Computed values

According to SCAN, neutral interstitial Mg in antifluorite magnesium stannide (24-atom cell) has a density of states within about 0.4 eV of the Fermi level of 0.176 states/eV per atom. At the vdW-DF2 level, Co substituting for Pd in PdSe2 in Pa-3 (25% Co) shows a density of states within about 0.4 eV of the Fermi level of 0.700 states/eV per atom. At the rSCAN level, hcp aluminum in P6₃/mmc shows a density of states within about 0.4 eV of the Fermi level of 0.385 states/eV per atom. According to r²SCAN, C-site O (next to 6 Ta) in Ta₃Hf₂C₅ in I4/mmm (4% O) has a density of states within about 0.4 eV of the Fermi level of 0.245 states/eV per atom. At the r²SCAN level, NaIn₂ in P6/mmm shows a density of states within about 0.4 eV of the Fermi level of 0.374 states/eV per atom. According to r²SCAN, Ta-site Zr in TaW in Cmmm (1 in 16) has a density of states within about 0.4 eV of the Fermi level of 0.755 states/eV per atom. At the rev-vdW-DF2 level, P-site C in Nb₄As₃P in Cm (1 in 6) shows a density of states within about 0.4 eV of the Fermi level of 0.359 states/eV per atom. At the GGA-PBE level, Pt2Al3 in P-3m1 shows a density of states within about 0.4 eV of the Fermi level of 0.189 states/eV per atom. According to PBE+D3, a neutral Si vacancy (site 5 of 6) in GeC3Si6 in Cm (30-atom cell) has a density of states within about 0.4 eV of the Fermi level of 0.141 states/eV per atom. According to r²SCAN, Si-site Ge (next to 3 Hf, 2 Si and 4 Zr) in ZrHfSi₂ in P2₁/m (1 in 16) has a density of states within about 0.4 eV of the Fermi level of 0.262 states/eV per atom. According to AM05, Nb₂CN in P4/mmm (remark: doubtful) has a density of states within about 0.4 eV of the Fermi level of 0.454 states/eV per atom. According to GGA-PBE, C-site Al (site 1 of 2) in CSi₃ in P3m1 (1 in 8) has a density of states within about 0.4 eV of the Fermi level of 0.137 states/eV per atom.